First-principles data

Q: What does BEEF-vdW on rescaled rev-vdW-DF2 geometries give for inward diffusion of F at the C49-TiSi2(021) surface terminated by Si (axes a < c < b, the most weakly bound atom of an adsorbed layer of 9.8 F atoms/nm² (8 per cell), with the others left on the surface, from its most stable site up to 2.37 Å deep to that 2.37 to 4.73 Å deep) (remark: not checked against measurements; the real surface would probably be partly covered by its own adatoms; a host atom moved far off its site; metastable, as a structure with a displaced host atom lies lower; the saddle leads to a state with a displaced host atom; not the effective barrier, as the route passes a lower minimum that would trap the atom)?
A: The energy of the saddle point relative to the starting site, without zero-point energy is 0.28 eV.

Q: What does r²SCAN give for a free-standing 1.23 nm thick (100) film of Ni2Si (Pnma) (30 atomic layers, both faces Ni-terminated and cut 0.63 Å above the next Ni layer, 300 K, current along [010]) (remark: not checked against measurements)?
A: The ballistic conductance per unit width is 8.13 G₀/nm, the ballistic conductance normalised to cross-sectional area is 0.510 ×10¹⁵ S/m², the conductance per unit cross section relative to bulk in the ballistic limit is 0.784 and the conductivity relative to bulk at the same constant relaxation time is 0.576.

Q: What does r²SCAN give for La3Cd2As6 (C2/m) (r2SCAN structure, axes b < c < a)?
A: The product of bulk resistivity and electron mean free path ρ0λ (constant λ, conductivity averaged over directions) is 36.5 ×10⁻¹⁶ Ω m².

Task: estimate the r2SCAN-D4//ωB97X-D3(BJ) result for gaseous MoCpCl3 (remark: the singlet is spin-contaminated, so the true gap may be twice this).
Answer: singlet–triplet splitting E(S) − E(T) 34.2 kJ mol⁻¹

Q: What does HISS give for a regular silicon-silicon bond near the interface of SiO2 on Si0.75Ge0.25(001) biaxially strained to match silicon (1.5 Å into the Si0.75Ge0.25 from interface 1, at a site bonded to 1 O + 3 Si, Fermi level at the VBM of Si0.75Ge0.25) (remark: one site in one model; not checked against measurements)?
A: The E_f(q = +2) relative to the neutral as-built site is 1.55 eV and the E_f(q = 0) relative to the neutral as-built site is 0.00 eV.

Q: What does harmonic transition-state theory on rev-vdW-DF2 give for MoO2Cl2(a) → MoO2Cl(a) + Cl(a) on the Mo(321) surface with a preadsorbed boron density of 16.2 atoms/nm² (1.11 nm² cell) (remark: this method missed its lab check on clean surfaces' barriers; it may split as it lands; the barrier may be far too high, as the path may not begin at the reactant's lowest pose; the search may have missed a lower arrangement of the layer; may be too fast, as any rise to the separated fragments isn't counted)?
A: The log10 k_fwd (s⁻¹) at 200 °C is 5.8, the log10 k_fwd (s⁻¹) at 300 °C is 7.1 and the log10 k_fwd (s⁻¹) at 400 °C is 7.9.

Task: estimate the r2SCAN+rVV10 result for a Ge dangling bond (backed by two Si and one Ge) near the interface of SiO2 on relaxed Si0.5Ge0.5(001) (0.5 Å into the Si0.5Ge0.5 from interface 2, total charge 0, reaction: Ge-H + H′2 → Ge-H′ + HH′) (remark: one path at one site in one model; the same calculation in HSE06 missed its lab check).
Answer: forward activation energy 2.14 eV, reverse barrier 2.14 eV and EFS − EIS 0.00 eV

Task: estimate the rev-vdW-DF2 result for the band of the Si-Si stretch of SiH bonded to two Cl and Si (mixed with the symmetric Si-Cl stretch of Cl bonded to Si; motion of the slab's own bonds; one mode per cell) at the reacting site after the step SiH2Cl2(g) → SiHCl2* + H* (at the two atoms of one dimer (bare Si and bare Si)) on clean 2×1-reconstructed Si0.75Ge0.25(001) surface (2.4 nm² cell) (remark: the product may have lower forms).
Answer: avg. bond length (stretching bonds) 2.329 Å